Relaxed structures from a DFT study of these cases:
- C on O's site with added H near the interface of amorphous Al2O3 on bixbyite In2O3(001)
- C on O's site near the interface of amorphous Al2O3 on bixbyite In2O3(001)

They can include metastable forms and reference structures, such as a clean host or a free molecule. Learned potentials proposed many of the starting structures, and made any amorphous part.

A periodic cell (Al44CHIn48O137, charge +1), relaxed in r2SCAN:
231
Lattice="10.1571 0 0 0 10.1571 0 0 0 26.5713" pbc="T T T"
O 6.546 3.983 0.147
O 1.979 4.509 0.21
O 3.879 9.409 0.328
In 2.667 7.701 0.895
In 0.099 4.953 0.972
In 7.888 2.654 1.113
In 7.593 7.703 1.108
In 0.218 9.768 1.05
In 5.279 0.529 1.238
In 2.726 2.779 1.2
In 5.299 5.367 1.179
O 9.309 1.19 2.06
O 1.193 6.383 2.12
O 6.313 9.06 2.106
O 4.208 4 2.3
O 3.998 6.747 2.293
O 8.792 4.116 2.434
O 1.727 9.094 2.392
O 3.671 1.291 2.547
O 6.772 6.285 2.475
O 9.072 8.601 2.451
O 6.508 1.696 2.627
O 1.431 3.58 2.688
In 7.828 0.072 3.288
In 2.662 5.211 3.293
In 9.979 2.635 3.596
In 0.494 7.708 3.626
In 5.517 7.732 3.607
In 4.925 2.609 3.778
In 2.676 0.057 3.954
In 7.846 5.219 3.98
O 1.303 1.587 4.727
O 8.753 1.229 4.821
O 6.473 3.675 4.771
O 9.133 6.778 4.801
O 4.016 8.649 4.765
O 6.789 9.174 4.833
O 1.759 6.283 4.873
O 3.692 4.07 5.056
O 9.25 4.004 5.203
O 6.369 6.459 5.165
O 1.261 9.027 5.206
O 4.051 1.287 5.293
In 2.493 2.636 6.085
In 7.831 2.671 6.141
In 5.329 4.954 6.133
In 0.114 0.417 6.169
In 0.173 5.553 6.229
In 2.684 7.682 6.226
In 7.772 7.773 6.18
In 5.231 9.936 6.192
O 6.424 1.333 7.107
O 1.258 3.986 7.19
O 4.141 6.279 7.237
O 9.181 9.084 7.178
O 1.613 1.213 7.515
O 6.881 4.224 7.458
O 8.758 6.371 7.55
O 3.622 9.137 7.539
O 9.084 1.718 7.63
H 3.842 2.427 7.638
O 6.394 8.723 7.605
O 1.381 6.732 7.679
In 7.752 0.13 8.385
In 2.751 5.084 8.531
C 3.875 3.038 8.561
In 5.949 2.797 8.738
In 0.445 2.696 8.766
In 4.843 7.792 8.755
In 9.982 7.763 8.756
In 2.569 0.143 9.043
In 7.797 5.327 9.113
O 3.63 2.021 9.64
O 9.067 3.672 9.859
O 6.401 6.873 9.854
O 1.31 8.756 9.896
O 8.71 9.222 9.934
O 6.743 1.273 9.957
O 3.621 6.45 9.982
O 1.569 4.171 10.059
O 4.046 9.315 10.295
O 1.164 1.363 10.351
O 6.472 4.146 10.368
O 9.182 6.482 10.355
In 7.815 2.75 11.337
In 5.243 5.64 11.296
In 7.71 7.828 11.305
In 2.675 7.874 11.319
In 0.078 10.009 11.322
In 5.19 0.561 11.359
In 2.552 2.728 11.384
In 0.09 4.937 11.356
O 4.096 4.068 12.143
O 6.268 9.166 12.249
O 9.161 1.404 12.415
O 1.222 6.48 12.361
O 6.396 1.857 12.617
O 6.791 6.401 12.635
O 8.75 4.16 12.694
O 4.02 6.924 12.691
O 9.077 8.794 12.669
O 1.667 9.24 12.662
O 3.609 1.349 12.763
O 1.335 3.698 12.833
In 2.72 5.323 13.402
In 7.659 0.167 13.46
In 4.912 2.806 13.832
In 0.399 7.775 13.832
In 9.97 2.773 13.988
In 5.498 7.776 13.957
In 7.866 5.359 14.201
In 2.535 0.12 14.283
O 3.857 4.326 14.82
O 8.922 7.022 14.914
O 6.961 8.996 14.897
O 4.145 9.118 14.985
O 1.063 1.464 15.113
O 6.713 3.618 15.074
O 8.673 1.167 15.215
O 5.799 1.301 15.154
O 6.09 6.188 15.288
O 2.127 6.339 15.253
O 9.34 4.208 15.408
O 1.103 8.965 15.444
Al 7.244 2.052 15.79
Al 7.992 8.122 15.959
Al 4.768 0.223 16.061
Al 10.138 0.216 16.121
O 3.342 1.242 16.283
Al 6.008 4.758 16.267
Al 3.091 4.99 16.302
O 1.633 3.938 16.456
Al 1.724 7.362 16.686
Al 1.908 2.152 16.779
Al 0.077 4.816 16.788
O 9.125 9.1 16.932
O 4.627 4.105 17.155
O 0.18 6.547 17.258
O 7.464 4.9 17.386
O 7.042 7.648 17.355
O 7.313 2.121 17.549
O 5.636 9.999 17.513
O 0.61 1.131 17.56
O 3.032 6.257 17.603
O 1.443 8.59 17.996
Al 9.845 8.142 18.349
Al 8.016 3.514 18.435
O 9.788 3.994 18.397
Al 7.464 6.331 18.398
O 2.416 2.83 18.532
Al 5.863 8.443 18.476
Al 4.143 3.237 18.607
Al 6.522 0.882 18.705
O 4.181 8.229 18.946
O 5.944 6.513 19.238
Al 0.727 0.724 19.298
Al 3.791 6.425 19.309
Al 2.577 8.771 19.312
O 4.995 1.831 19.38
O 8.777 6.977 19.43
Al 1.092 3.6 19.494
O 6.821 9.44 19.566
O 9.731 9.527 19.63
O 6.898 3.937 19.708
O 4.2 4.593 19.716
O 2.424 0.295 19.787
O 7.699 1.471 20.017
O 2.185 7.262 20.118
O 0.27 2.188 20.222
O 1.819 4.727 20.65
Al 5.897 5.295 20.608
Al 8.212 9.877 20.658
Al 3.936 1.015 20.777
Al 6.499 2.578 20.916
O 4.377 6.357 21.2
Al 8.503 6.832 21.24
O 3.095 2.434 21.535
Al 3.626 4.226 21.507
Al 1.552 6.322 21.454
O 5.557 1.216 21.731
Al 9.321 2.293 21.66
O 7.255 5.728 21.691
O 5.442 3.935 21.786
O 7.849 8.414 21.788
O 3.736 9.485 21.77
O 9.144 0.553 22.038
O 9.998 6.174 21.956
O 7.79 2.995 22.083
Al 4.003 7.729 22.224
O 0.228 3.394 22.6
O 2.361 7.3 22.756
O 1.474 0.932 22.945
Al 1.912 2.8 22.934
Al 6.907 4.23 23.077
O 2.822 4.461 23.095
Al 2.926 10.14 23.191
Al 6.921 8.31 23.343
Al 10.15 0.043 23.396
Al 9.948 4.981 23.371
Al 5.715 1.179 23.478
O 5.207 7.758 23.53
O 0.112 8.531 23.921
O 6.886 10.022 23.987
O 4.093 0.906 24.123
O 8.415 4.691 24.122
O 6.097 5.387 24.15
O 6.161 2.724 24.159
O 7.944 7.377 24.407
O 0.883 5.827 24.507
Al 1.749 7.63 24.481
O 2.509 9.283 24.619
O 1.723 2.986 24.709
O 9.489 1.002 24.791
Al 4.853 6.371 24.907
Al 2.431 4.764 25.035
Al 7.487 5.797 25.226
Al 7.916 0.325 25.38
O 3.146 6.77 25.358
Al 9.447 7.757 25.369
Al 0.473 2.162 25.61
Al 5.33 3.214 25.628
O 4.223 4.599 25.584
Al 3.219 0.41 25.742
O 6.06 6.732 26.28
O 0.88 8.021 26.294
O 8.609 9.117 26.302
O 4.234 1.955 26.443
O 6.927 1.155 26.51
O 9.598 3.176 26.547
O 8.806 6.314 26.495
O 1.59 1.072 26.567

A periodic cell (Al44CHIn48O137, charge +1), relaxed in r2SCAN:
231
Lattice="10.1571 0 0 0 10.1571 0 0 0 26.5713" pbc="T T T"
O 6.559 3.979 0.133
O 1.983 4.514 0.202
O 3.881 9.395 0.316
In 2.666 7.686 0.877
In 0.098 4.94 0.961
In 0.215 9.753 1.026
In 7.891 2.642 1.103
In 7.59 7.687 1.092
In 5.283 0.514 1.22
In 2.731 2.771 1.175
In 5.292 5.351 1.158
O 9.31 1.171 2.04
O 1.188 6.368 2.113
O 6.314 9.045 2.086
O 4.213 3.983 2.287
O 3.993 6.726 2.274
O 8.794 4.096 2.439
O 9.068 8.585 2.434
O 1.722 9.075 2.362
O 3.679 1.28 2.528
O 6.771 6.265 2.464
O 6.513 1.678 2.612
O 1.426 3.569 2.652
In 7.828 0.053 3.269
In 2.659 5.188 3.266
In 9.993 2.614 3.574
In 0.479 7.69 3.6
In 5.523 7.708 3.58
In 4.937 2.588 3.758
In 2.673 0.043 3.912
In 7.84 5.198 3.971
O 1.328 1.581 4.689
O 6.486 3.663 4.75
O 4.016 8.635 4.707
O 8.758 1.222 4.79
O 9.127 6.747 4.787
O 6.799 9.132 4.807
O 1.757 6.245 4.86
O 3.689 4.021 5.03
O 9.284 3.976 5.221
O 6.34 6.435 5.17
O 1.252 9.008 5.161
O 4.073 1.254 5.282
In 0.1 0.403 6.121
In 2.555 2.561 6.088
In 7.837 2.657 6.128
In 5.298 4.92 6.115
In 2.689 7.668 6.149
In 0.175 5.524 6.211
In 7.768 7.74 6.173
In 5.246 9.892 6.17
O 6.465 1.278 7.019
O 9.169 9.075 7.148
O 1.435 4.007 7.248
O 4.08 6.188 7.269
O 1.569 1.199 7.431
O 6.793 4.15 7.461
O 8.744 6.318 7.535
O 3.647 9.022 7.466
O 9.098 1.738 7.617
O 1.305 6.808 7.616
O 6.411 8.694 7.598
In 7.769 0.138 8.37
In 5.786 2.675 8.613
In 2.551 5.36 8.57
In 0.475 2.667 8.773
H 3.039 2.793 8.796
In 4.877 7.778 8.767
In 9.938 7.795 8.759
In 2.672 0.122 8.929
C 3.802 2.033 9.004
In 7.77 5.272 9.096
O 1.347 8.783 9.839
O 6.803 1.279 9.901
O 9.113 3.688 9.86
O 6.416 6.84 9.855
O 8.732 9.225 9.922
O 3.627 6.456 10.002
O 1.657 4.173 10.055
O 1.263 1.395 10.341
O 6.391 4.092 10.261
O 9.186 6.469 10.327
O 4.104 9.254 10.274
O 4.102 2.108 10.402
In 7.78 2.742 11.278
In 5.258 5.61 11.311
In 7.723 7.823 11.299
In 2.703 7.931 11.326
In 0.125 10.035 11.29
In 5.203 0.565 11.375
In 0.1 4.945 11.36
In 2.521 2.721 11.572
O 6.29 9.169 12.242
O 4.091 4.136 12.257
O 1.242 6.507 12.341
O 9.19 1.419 12.374
O 6.419 1.857 12.634
O 6.803 6.399 12.621
O 9.1 8.81 12.633
O 8.723 4.156 12.665
O 4.04 6.973 12.69
O 1.678 9.272 12.662
O 1.298 3.771 12.883
O 3.589 1.372 12.962
In 7.688 0.179 13.432
In 2.749 5.392 13.441
In 0.401 7.795 13.817
In 4.923 2.825 13.872
In 9.934 2.776 13.99
In 5.509 7.805 13.963
In 7.873 5.367 14.193
In 2.53 0.12 14.34
O 3.906 4.402 14.875
O 8.928 7.039 14.899
O 6.982 9.022 14.881
O 4.143 9.1 15.04
O 1.043 1.489 15.137
O 6.713 3.626 15.078
O 8.663 1.185 15.202
O 5.776 1.317 15.195
O 6.127 6.216 15.283
O 2.1 6.36 15.265
O 9.338 4.228 15.403
O 1.086 8.981 15.448
Al 7.231 2.055 15.798
Al 7.988 8.128 15.951
Al 4.752 0.231 16.091
Al 10.121 0.237 16.129
Al 5.977 4.774 16.244
O 3.318 1.23 16.337
Al 3.084 5.005 16.335
O 1.628 3.954 16.469
Al 1.71 7.385 16.69
Al 1.889 2.162 16.794
Al 0.072 4.833 16.786
O 9.113 9.113 16.934
O 4.628 4.117 17.185
O 0.168 6.564 17.263
O 7.445 4.908 17.376
O 7.035 7.663 17.352
O 5.639 10.008 17.528
O 0.587 1.144 17.574
O 7.324 2.12 17.557
O 3.024 6.279 17.614
O 1.43 8.606 18.002
Al 9.83 8.152 18.349
Al 8.006 3.532 18.423
O 9.779 4.009 18.397
Al 7.449 6.338 18.387
O 2.405 2.84 18.544
Al 5.858 8.452 18.478
Al 4.135 3.237 18.619
Al 6.528 0.885 18.713
O 4.178 8.243 18.955
O 5.928 6.512 19.23
Al 0.717 0.727 19.305
Al 3.797 6.435 19.313
Al 2.571 8.778 19.313
O 4.995 1.836 19.39
O 8.759 6.98 19.426
Al 1.079 3.608 19.499
O 6.819 9.438 19.574
O 9.723 9.527 19.639
O 6.893 3.937 19.707
O 4.189 4.595 19.728
O 2.416 0.3 19.795
O 7.696 1.466 20.03
O 2.182 7.267 20.117
O 0.262 2.194 20.226
Al 5.891 5.292 20.603
O 1.809 4.728 20.662
Al 8.206 9.876 20.664
Al 3.932 1.016 20.777
Al 6.492 2.575 20.914
O 4.379 6.361 21.202
Al 8.492 6.831 21.233
Al 1.54 6.328 21.446
O 3.092 2.434 21.54
Al 3.62 4.226 21.511
O 5.551 1.212 21.732
Al 9.312 2.292 21.658
O 7.246 5.728 21.69
O 5.437 3.933 21.786
O 7.846 8.41 21.791
O 3.732 9.482 21.769
O 9.139 0.552 22.043
O 9.988 6.173 21.95
O 7.785 2.996 22.08
Al 3.998 7.729 22.222
O 0.223 3.389 22.604
O 2.355 7.295 22.75
O 1.471 0.929 22.946
Al 1.908 2.798 22.935
Al 6.901 4.228 23.068
O 2.828 4.456 23.106
Al 2.921 10.137 23.186
Al 6.918 8.3 23.341
Al 10.148 0.037 23.392
Al 9.94 4.978 23.363
Al 5.713 1.17 23.476
O 5.201 7.753 23.532
O 0.107 8.524 23.913
O 6.882 10.011 23.985
O 4.09 0.896 24.121
O 8.41 4.683 24.116
O 6.089 5.376 24.148
O 6.16 2.715 24.154
O 7.938 7.362 24.403
O 0.874 5.826 24.5
Al 1.743 7.623 24.47
O 2.505 9.273 24.611
O 1.724 2.981 24.71
O 9.489 0.992 24.791
Al 4.853 6.372 24.898
Al 2.433 4.763 25.027
Al 7.482 5.78 25.224
O 3.143 6.758 25.345
Al 7.916 0.312 25.372
Al 9.445 7.739 25.355
Al 0.473 2.153 25.602
Al 5.335 3.209 25.62
O 4.227 4.594 25.597
Al 3.219 0.399 25.733
O 6.058 6.727 26.273
O 0.877 8.006 26.282
O 8.608 9.101 26.29
O 4.241 1.946 26.433
O 6.93 1.145 26.501
O 9.6 3.167 26.542
O 8.804 6.298 26.489
O 1.594 1.063 26.557

A periodic cell (Al44CHIn48O137, charge +1), relaxed in r2SCAN:
231
Lattice="10.1571 0 0 0 10.1571 0 0 0 26.5713" pbc="T T T"
O 6.608 4.003 0.098
O 1.987 4.526 0.195
O 3.905 9.389 0.302
In 2.685 7.681 0.869
In 0.114 4.928 0.996
In 0.23 9.76 1.037
In 7.921 2.647 1.109
In 2.73 2.772 1.144
In 5.321 5.374 1.137
In 7.617 7.69 1.111
In 5.307 0.509 1.202
O 9.346 1.178 2.087
O 1.203 6.369 2.128
O 6.337 9.053 2.108
O 4.228 3.979 2.165
O 4.011 6.736 2.271
O 1.739 9.06 2.355
O 3.684 1.291 2.47
O 8.801 4.092 2.474
O 6.788 6.263 2.473
O 9.091 8.589 2.452
O 6.553 1.685 2.588
O 1.422 3.565 2.651
In 7.858 0.065 3.292
In 2.676 5.194 3.256
In 4.988 2.648 3.649
In 10.006 2.633 3.648
In 0.499 7.684 3.625
In 5.536 7.701 3.592
In 2.707 0.029 3.858
In 7.83 5.189 4.011
O 1.379 1.569 4.735
O 4.026 8.63 4.72
O 6.469 3.667 4.801
O 3.739 4.088 4.819
O 9.137 6.751 4.805
O 6.824 9.143 4.83
O 8.749 1.239 4.855
O 1.768 6.259 4.902
O 4.211 1.199 5.101
O 6.351 6.426 5.182
O 1.267 9.032 5.163
O 9.225 3.982 5.29
In 2.795 2.435 5.989
In 5.162 4.979 6.117
In 0.126 0.413 6.174
In 7.725 2.662 6.196
In 0.183 5.534 6.229
In 2.691 7.746 6.194
In 7.78 7.734 6.185
In 5.266 9.887 6.162
O 6.259 1.359 7.191
O 4.177 6.489 7.23
O 9.176 9.066 7.178
O 1.157 3.871 7.283
O 8.713 6.285 7.549
O 3.658 9.21 7.521
O 1.556 1.119 7.57
O 9.006 1.713 7.632
C 2.653 3.697 7.63
O 6.502 4.129 7.574
O 6.447 8.741 7.609
O 1.318 6.814 7.656
In 7.74 0.144 8.407
H 2.707 3.005 8.463
In 2.685 5.513 8.659
In 0.37 2.619 8.822
In 9.928 7.783 8.787
In 4.905 7.88 8.782
In 5.649 2.652 8.854
In 2.638 0.163 9.074
In 7.703 5.268 9.098
O 3.991 1.852 9.854
O 9.033 3.682 9.865
O 6.414 6.868 9.872
O 1.322 8.757 9.917
O 8.727 9.237 9.947
O 6.804 1.265 9.983
O 1.599 4.235 10.091
O 3.687 6.556 10.079
O 6.342 4.096 10.338
O 9.15 6.462 10.34
O 4.071 9.265 10.319
O 1.261 1.396 10.369
In 7.786 2.752 11.329
In 7.724 7.839 11.319
In 0.11 10.028 11.329
In 5.165 0.594 11.367
In 2.638 2.772 11.362
In 0.09 4.949 11.366
In 5.269 5.67 11.358
In 2.692 7.935 11.396
O 4.115 4.106 12.178
O 6.268 9.183 12.25
O 9.18 1.417 12.391
O 1.223 6.507 12.377
O 6.402 1.871 12.641
O 8.74 4.164 12.685
O 6.815 6.416 12.654
O 4.026 6.94 12.747
O 9.092 8.809 12.671
O 1.669 9.285 12.695
O 3.608 1.38 12.828
O 1.352 3.703 12.825
In 7.666 0.181 13.447
In 2.71 5.332 13.423
In 4.917 2.814 13.865
In 0.403 7.795 13.853
In 9.987 2.78 13.973
In 5.507 7.8 13.988
In 7.884 5.363 14.216
In 2.549 0.155 14.317
O 3.868 4.347 14.836
O 8.929 7.035 14.925
O 6.979 9.016 14.901
O 4.149 9.127 15.017
O 1.066 1.489 15.134
O 6.728 3.627 15.085
O 8.683 1.177 15.204
O 5.804 1.313 15.18
O 6.108 6.197 15.297
O 2.124 6.351 15.266
O 9.366 4.222 15.399
O 1.111 8.985 15.458
Al 7.258 2.057 15.793
Al 8.002 8.138 15.966
Al 4.774 0.236 16.084
Al 10.143 0.234 16.129
O 3.348 1.255 16.304
Al 6.021 4.767 16.275
Al 3.103 5.002 16.316
O 1.646 3.953 16.471
Al 1.737 7.376 16.696
Al 1.912 2.166 16.792
Al 0.091 4.83 16.79
O 9.133 9.115 16.942
O 4.642 4.112 17.163
O 0.192 6.56 17.266
O 7.483 4.905 17.387
O 7.053 7.656 17.359
O 5.651 10.002 17.526
O 0.615 1.142 17.571
O 7.336 2.122 17.551
O 3.049 6.271 17.608
O 1.456 8.601 18.006
Al 8.034 3.518 18.435
O 9.803 4.001 18.399
Al 7.478 6.337 18.398
Al 9.858 8.15 18.354
O 2.429 2.834 18.539
Al 5.876 8.446 18.484
Al 4.157 3.238 18.61
Al 6.544 0.883 18.709
O 4.197 8.235 18.956
O 5.956 6.513 19.236
Al 0.741 0.725 19.303
Al 3.809 6.428 19.313
Al 2.592 8.774 19.321
O 5.014 1.834 19.38
O 8.788 6.981 19.431
Al 1.105 3.602 19.497
O 6.839 9.439 19.572
O 9.746 9.527 19.639
O 6.912 3.937 19.705
O 4.213 4.593 19.718
O 2.439 0.3 19.79
O 7.719 1.471 20.017
O 2.2 7.26 20.116
O 0.285 2.19 20.224
Al 5.913 5.292 20.606
O 1.835 4.725 20.653
Al 8.226 9.876 20.663
Al 3.955 1.015 20.773
Al 6.515 2.576 20.912
O 4.395 6.354 21.2
Al 8.517 6.83 21.238
O 3.114 2.433 21.536
Al 3.643 4.225 21.506
Al 1.564 6.32 21.45
O 5.578 1.209 21.724
Al 9.339 2.292 21.66
O 7.27 5.726 21.689
O 5.458 3.931 21.782
O 7.868 8.409 21.792
O 3.751 9.478 21.757
O 10.011 6.168 21.949
O 9.156 0.552 22.04
O 7.809 2.996 22.074
Al 4.019 7.726 22.219
O 0.246 3.391 22.6
O 2.375 7.299 22.746
O 1.487 0.929 22.938
Al 1.93 2.798 22.933
Al 6.925 4.223 23.071
O 2.84 4.461 23.095
Al 2.937 10.132 23.175
Al 6.944 8.29 23.347
Al 0.008 0.035 23.391
Al 9.96 4.978 23.365
Al 5.735 1.165 23.47
O 5.224 7.749 23.525
O 0.121 8.524 23.915
O 6.904 10.005 23.986
O 4.11 0.889 24.101
O 6.182 2.712 24.145
O 8.433 4.673 24.121
O 6.115 5.376 24.145
O 7.962 7.349 24.41
O 0.893 5.833 24.494
Al 1.759 7.625 24.467
O 2.521 9.274 24.603
O 1.742 2.984 24.707
O 9.505 0.994 24.785
Al 4.874 6.371 24.888
Al 2.45 4.772 25.024
Al 7.502 5.76 25.242
O 3.162 6.759 25.337
Al 7.938 0.309 25.372
Al 9.465 7.731 25.363
Al 0.49 2.152 25.596
Al 5.359 3.215 25.611
O 4.244 4.595 25.578
Al 3.245 0.398 25.722
O 6.077 6.742 26.266
O 0.898 8.006 26.283
O 8.63 9.101 26.297
O 4.267 1.94 26.404
O 1.609 1.059 26.546
O 6.961 1.15 26.501
O 8.824 6.295 26.505
O 9.627 3.159 26.555

A periodic cell (Al44CHIn48O137, charge +2, net moment 1 μB), relaxed in r2SCAN:
231
Lattice="10.1571 0 0 0 10.1571 0 0 0 26.5713" pbc="T T T"
O 6.569 3.988 0.144
O 1.996 4.528 0.219
O 3.891 9.41 0.329
In 0.103 4.965 0.945
In 2.68 7.701 0.875
In 0.227 9.766 1.027
In 7.909 2.656 1.106
In 7.594 7.705 1.089
In 5.296 0.533 1.223
In 2.742 2.784 1.178
In 5.298 5.366 1.156
O 9.332 1.187 2.059
O 1.192 6.377 2.123
O 6.324 9.065 2.1
O 4.221 4.007 2.302
O 3.999 6.75 2.287
O 8.82 4.112 2.443
O 9.075 8.6 2.441
O 1.732 9.093 2.383
O 3.692 1.296 2.543
O 6.775 6.285 2.467
O 6.529 1.698 2.624
O 1.464 3.561 2.691
In 7.845 0.072 3.27
In 2.663 5.211 3.266
In 10.013 2.628 3.584
In 0.491 7.714 3.6
In 5.522 7.735 3.577
In 4.952 2.613 3.754
In 2.68 0.07 3.922
In 7.855 5.222 3.958
O 4.028 8.66 4.748
O 8.778 1.232 4.808
O 1.337 1.605 4.761
O 6.494 3.693 4.756
O 9.138 6.774 4.793
O 6.805 9.175 4.824
O 1.774 6.278 4.872
O 3.71 4.049 5.063
O 9.289 3.999 5.224
O 6.353 6.476 5.167
O 1.261 9.04 5.185
O 4.094 1.28 5.288
In 2.594 2.587 6.112
In 7.844 2.672 6.102
In 5.31 4.973 6.104
In 0.13 0.429 6.159
In 0.183 5.552 6.197
In 2.691 7.713 6.168
In 7.776 7.774 6.161
In 5.25 9.921 6.175
O 6.455 1.329 7.07
O 1.419 4.035 7.246
O 9.172 9.103 7.168
O 4.078 6.227 7.284
O 6.824 4.217 7.445
O 1.658 1.225 7.541
O 8.744 6.35 7.539
O 3.621 9.107 7.533
O 9.107 1.738 7.611
O 1.297 6.852 7.623
O 6.396 8.719 7.602
In 7.758 0.137 8.377
H 2.941 3.085 8.503
In 2.521 5.409 8.579
In 5.95 2.755 8.655
In 0.442 2.694 8.77
C 3.884 2.665 8.819
In 4.86 7.797 8.772
In 9.894 7.79 8.769
In 2.523 0.038 9.048
In 7.774 5.314 9.105
O 6.743 1.268 9.926
O 3.739 1.792 9.868
O 9.079 3.68 9.859
O 6.386 6.848 9.863
O 1.275 8.708 9.92
O 8.684 9.221 9.94
O 1.625 4.164 10.041
O 3.606 6.471 10.012
O 1.165 1.353 10.337
O 6.431 4.11 10.308
O 9.165 6.465 10.35
O 4.035 9.259 10.3
In 7.787 2.739 11.322
In 5.233 5.601 11.311
In 7.691 7.81 11.329
In 0.059 10.002 11.341
In 5.175 0.546 11.354
In 0.074 4.925 11.368
In 2.674 7.883 11.379
In 2.51 2.678 11.475
O 4.067 4.038 12.139
O 6.25 9.152 12.247
O 9.138 1.395 12.4
O 1.211 6.47 12.362
O 6.371 1.847 12.599
O 6.775 6.371 12.633
O 8.717 4.144 12.682
O 4.018 6.893 12.702
O 9.062 8.78 12.671
O 1.649 9.247 12.673
O 3.594 1.32 12.801
O 1.284 3.698 12.829
In 2.702 5.311 13.417
In 7.631 0.157 13.466
In 4.903 2.781 13.856
In 0.384 7.762 13.851
In 9.931 2.753 14.003
In 5.483 7.751 13.983
In 7.851 5.34 14.211
In 2.523 0.105 14.321
O 3.818 4.286 14.815
O 8.906 7.006 14.912
O 6.955 8.971 14.894
O 4.135 9.089 15
O 5.798 1.266 15.147
O 1.046 1.464 15.116
O 6.699 3.594 15.083
O 8.659 1.156 15.207
O 6.071 6.153 15.287
O 2.122 6.335 15.252
O 9.33 4.205 15.403
O 1.087 8.964 15.442
Al 7.23 2.03 15.8
Al 7.992 8.112 15.966
Al 4.763 0.199 16.07
Al 10.13 0.209 16.13
O 3.332 1.223 16.271
Al 6.017 4.738 16.291
Al 3.086 4.967 16.309
O 1.619 3.928 16.456
Al 1.725 7.335 16.703
Al 1.903 2.145 16.785
Al 0.065 4.803 16.794
O 9.118 9.094 16.937
O 4.62 4.086 17.15
O 0.172 6.535 17.255
O 7.473 4.882 17.392
O 7.04 7.626 17.352
O 5.638 9.982 17.516
O 0.608 1.123 17.564
O 7.306 2.108 17.552
O 3.025 6.236 17.606
O 1.443 8.578 17.993
Al 8.02 3.49 18.45
O 9.788 3.98 18.402
Al 7.474 6.317 18.404
Al 9.845 8.139 18.355
O 2.417 2.825 18.53
Al 5.867 8.422 18.485
Al 4.144 3.228 18.614
Al 6.517 0.868 18.711
O 4.181 8.212 18.941
O 5.955 6.509 19.243
Al 0.729 0.72 19.305
Al 3.783 6.413 19.315
Al 2.58 8.766 19.309
O 4.992 1.819 19.377
O 8.783 6.971 19.433
Al 1.097 3.595 19.501
O 6.825 9.429 19.568
O 9.735 9.522 19.632
O 6.897 3.932 19.711
O 4.204 4.587 19.716
O 2.427 0.288 19.786
O 7.701 1.468 20.01
O 2.184 7.256 20.115
O 0.277 2.185 20.23
Al 5.903 5.291 20.61
O 1.826 4.722 20.657
Al 8.216 9.874 20.659
Al 3.94 1.011 20.778
Al 6.508 2.573 20.92
O 4.378 6.348 21.201
Al 8.507 6.828 21.244
O 3.103 2.432 21.539
Al 3.635 4.225 21.513
Al 1.553 6.32 21.452
O 5.564 1.212 21.729
Al 9.337 2.292 21.672
O 7.259 5.724 21.697
O 5.449 3.93 21.789
O 7.857 8.411 21.79
O 3.742 9.481 21.769
O 9.15 0.55 22.04
O 10.003 6.169 21.959
O 7.803 2.994 22.081
Al 4.008 7.725 22.22
O 0.243 3.391 22.614
O 2.366 7.295 22.752
Al 1.928 2.799 22.945
O 1.483 0.932 22.954
Al 6.917 4.23 23.072
O 2.841 4.458 23.109
Al 2.934 10.136 23.19
Al 6.929 8.306 23.341
Al 0.001 0.039 23.394
Al 9.956 4.979 23.374
Al 5.722 1.175 23.476
O 5.214 7.752 23.528
O 0.122 8.527 23.92
O 6.891 10.017 23.988
O 4.1 0.903 24.123
O 8.423 4.686 24.123
O 6.175 2.717 24.158
O 6.1 5.375 24.156
O 7.949 7.37 24.406
O 0.888 5.829 24.514
Al 1.756 7.627 24.471
O 2.52 9.276 24.619
O 1.743 2.988 24.723
O 9.5 0.999 24.792
Al 4.866 6.382 24.897
Al 2.446 4.769 25.036
Al 7.495 5.788 25.223
Al 7.925 0.323 25.373
O 3.155 6.767 25.353
Al 9.455 7.751 25.359
Al 0.485 2.158 25.603
Al 5.35 3.22 25.622
O 4.238 4.603 25.61
Al 3.231 0.407 25.735
O 6.068 6.741 26.277
O 0.886 8.017 26.297
O 8.618 9.112 26.295
O 4.254 1.956 26.441
O 6.949 1.153 26.515
O 9.618 3.175 26.549
O 8.812 6.311 26.493
O 1.605 1.071 26.565
